Computed values

Ti dopant at the coincidence-site-lattice interface between Rh(111) and two stacked graphene sheets, most stable site, one solute atom per 0.81 nm², matched at 13:16 surface cells, rotated by 13.9°, graphene strained by -1.6% and -1.6% / r2SCAN+rVV10 (remark: an idealized interface, with no sites tried inside the graphene) / distance from the Ti solute to the nearest Rh atom: 2.58 Å / q_Bader of the Ti solute: 1.57 e / local magnetic moment of the Ti solute from Hirshfeld analysis: 0.00 Bohr magnetons / Ti solute Voronoi volume: 13.2 Å³